First-principles data

We ran DFT-r2SCAN on BeZnGe2N4 (space group I-4, no. 82) and found that its lattice thermal conductivity along the most conductive direction at 300 K (BTE, r2SCAN) is 57.75 W m⁻¹ K⁻¹.

We ran DFT-r2SCAN on Nd2GeO5 (space group P2_1/c, no. 14) and found that its lattice thermal conductivity along the most conductive direction at 300 K (BTE, r2SCAN) is 1.66 W m⁻¹ K⁻¹.

When Ga2SiSe (space group I-42d, no. 122) is calculated with r2SCAN+rVV10, the lattice thermal conductivity along the most conductive direction at 300 K (BTE, r2SCAN) is 13.00 W m⁻¹ K⁻¹.

We ran r2SCAN+rVV10 on ordered In0.2Al0.8As (space group Imm2, no. 44) and found that its lattice thermal conductivity along the most conductive direction at 300 K (BTE, r2SCAN) is 33.15 W m⁻¹ K⁻¹.

When In4CdP4S (space group R3m, no. 160) (temperature: 300, grain: 20) is calculated with r2SCAN+rVV10, the lattice thermal conductivity along the most conductive direction at 300 K (BTE, r2SCAN) is 22.49 W m⁻¹ K⁻¹, the average lattice thermal conductivity κL at 300 K without isotope scattering (Boltzmann transport equation, r2SCAN) is 20.67 W m⁻¹ K⁻¹, the 4ph scattering rate Γ_4ph normalised by the total rate for heat-carrying modes at 300 K (BTE with r2SCAN force constants) is 24.9 %, the MFP below which phonons contribute 50% of κ_lat at 300 K (r²SCAN, BTE) is 174.9 nm, the aa component of the lattice thermal conductivity tensor at 300 K (BTE with r2SCAN force constants) is 22.49 W m⁻¹ K⁻¹ and the phonon thermal conductivity along b at 300 K from r²SCAN Boltzmann transport calculations is 22.49 W m⁻¹ K⁻¹.

We ran r2SCAN+rVV10 on Ga4TeSe3 (space group P63mc) and found that its lattice thermal conductivity along the most conductive direction at 300 K (BTE, r2SCAN) is 18.13 W m⁻¹ K⁻¹.

When Ga2CuAsSe2 (space group I-4m2, no. 119) is calculated with DFT-r2SCAN, the lattice thermal conductivity along the most conductive direction at 300 K (BTE, r2SCAN) is 10.72 W m⁻¹ K⁻¹.

When NbMgSmCaO6 (space group Pc, no. 7) is calculated with DFT-r2SCAN, the lattice thermal conductivity along the most conductive direction at 300 K (BTE, r2SCAN) is 3.65 W m⁻¹ K⁻¹.

We ran r2SCAN+rVV10 on ordered Mg0.2Zn0.8Te (space group I-4, no. 82) (temperature: 300) and found that its lattice thermal conductivity along the most conductive direction at 300 K (BTE, r2SCAN) is 14.78 W m⁻¹ K⁻¹, its average lattice thermal conductivity κL at 300 K without isotope scattering (Boltzmann transport equation, r2SCAN) is 15.01 W m⁻¹ K⁻¹, its 4ph scattering rate Γ_4ph normalised by the total rate for heat-carrying modes at 300 K (BTE with r2SCAN force constants) is 20.2 %, its MFP below which phonons contribute 50% of κ_lat at 300 K (r²SCAN, BTE) is 481.8 nm, its aa component of the lattice thermal conductivity tensor at 300 K (BTE with r2SCAN force constants) is 14.78 W m⁻¹ K⁻¹ and its phonon thermal conductivity along b at 300 K from r²SCAN Boltzmann transport calculations is 14.78 W m⁻¹ K⁻¹.

We ran DFT-r2SCAN on NbTiYO6 (space group P2_1/c, no. 14) and found that its lattice thermal conductivity along the most conductive direction at 300 K (BTE, r2SCAN) is 6.00 W m⁻¹ K⁻¹.

We ran DFT-r2SCAN on CeBaN2 (space group P6_3/mmc, no. 194) and found that its lattice thermal conductivity along the most conductive direction at 300 K (BTE, r2SCAN) is 3.14 W m⁻¹ K⁻¹.

We ran DFT-r2SCAN on Nb2Ba4O9 (space group P321, no. 150) (temperature: 300) and found that its lattice thermal conductivity along the most conductive direction at 300 K (BTE, r2SCAN) is 1.58 W m⁻¹ K⁻¹, its average lattice thermal conductivity κL at 300 K without isotope scattering (Boltzmann transport equation, r2SCAN) is 1.48 W m⁻¹ K⁻¹, its 4ph scattering rate Γ_4ph normalised by the total rate for heat-carrying modes at 300 K (BTE with r2SCAN force constants) is 9.2 %, its MFP below which phonons contribute 50% of κ_lat at 300 K (r²SCAN, BTE) is 32.0 nm, its aa component of the lattice thermal conductivity tensor at 300 K (BTE with r2SCAN force constants) is 1.41 W m⁻¹ K⁻¹ and its phonon thermal conductivity along b at 300 K from r²SCAN Boltzmann transport calculations is 1.41 W m⁻¹ K⁻¹.

We ran DFT-r2SCAN on BiLaO4 (space group C2/c, no. 15) and found that its lattice thermal conductivity along the most conductive direction at 300 K (BTE, r2SCAN) is 5.42 W m⁻¹ K⁻¹.

When GaCd2AgTe4 (space group I-42m, no. 121) is calculated with r2SCAN+rVV10, the lattice thermal conductivity along the most conductive direction at 300 K (BTE, r2SCAN) is 2.12 W m⁻¹ K⁻¹.

When hexagonal In2ZnS4 (space group P-3m1, no. 164) is calculated with r2SCAN+rVV10, the lattice thermal conductivity along the most conductive direction at 300 K (BTE, r2SCAN) is 5.64 W m⁻¹ K⁻¹.

We ran r2SCAN+rVV10 on Mg4Te3S (space group R3m) and found that its lattice thermal conductivity along the most conductive direction at 300 K (BTE, r2SCAN) is 7.58 W m⁻¹ K⁻¹.

When PdSeO4 (space group C2/c, no. 15) is calculated with DFT-r2SCAN, the lattice thermal conductivity along the most conductive direction at 300 K (BTE, r2SCAN) is 7.54 W m⁻¹ K⁻¹.